We ran DFT (r2SCAN) on ZrNbNi6 (space group P-6m2) and found that its mass density is 8.98 g cm⁻³, its E_hull (compound itself excluded from the hull) is 13 meV/atom, its crystal binding energy relative to isolated atoms is 5.35 eV/atom and its density of states at the Fermi level is 0.54 per eV per atom.
When Zn2SnS4 (space group I-42m) is calculated with DFT (r2SCAN), the mass density is 3.98 g cm⁻³, the E_hull (compound itself excluded from the hull) is 42 meV/atom and the crystal binding energy relative to isolated atoms is 3.28 eV/atom.
We ran DFT (r2SCAN) on ZrTa2C2 (space group R-3m) and found that its mass density is 11.75 g cm⁻³, its E_hull (compound itself excluded from the hull) is -9 meV/atom, its crystal binding energy relative to isolated atoms is 8.16 eV/atom and its density of states at the Fermi level is 0.19 per eV per atom.
When A15 Nb3Al is calculated with DFT (r2SCAN), the mass density is 7.30 g cm⁻³, the E_hull (compound itself excluded from the hull) is 38 meV/atom and the density of states at the Fermi level is 1.65 per eV per atom. Experimentally, it has a density of 7.272 g/cm³ (X-ray).
We ran r2SCAN+rVV10 on BiTeO4 (space group Cc) and found that its mass density is 8.05 g cm⁻³, its E_hull (compound itself excluded from the hull) is -13 meV/atom and its crystal binding energy relative to isolated atoms is 4.04 eV/atom.
When scheelite-type AgReO4 is calculated with DFT (r2SCAN), the mass density is 7.13 g cm⁻³, the E_hull (compound itself excluded from the hull) is -147 meV/atom and the crystal binding energy relative to isolated atoms is 5.04 eV/atom. When it is measured, the density is 6.96 g/cm³.
When chalcopyrite AgGaTe2 is calculated with DFT (r2SCAN), the mass density is 5.85 g cm⁻³, the E_hull (compound itself excluded from the hull) is -40 meV/atom and the crystal binding energy relative to isolated atoms is 2.90 eV/atom. In experiments on it, the density is 6.05 g/cm³ (chalcopyrite, X-ray) and the cohesive energy is 2.81 eV per atom (heat of atomization).
We ran DFT (r2SCAN) on tetragonal Sr2NiMoO6 and found that its mass density is 5.84 g cm⁻³, its E_hull (compound itself excluded from the hull) is -28 meV/atom and its crystal binding energy relative to isolated atoms is 5.61 eV/atom.